With DFT (r2SCAN), we obtain for a neutral O vacancy (5-fold site) in Sr2ScRuO6 (space group C2/m) (30-atom cell) (remark: not the ground state) a mean outward NN displacement Δr around the defect of 0.016 Å and a largest displacement of a host atom of 0.204 Å.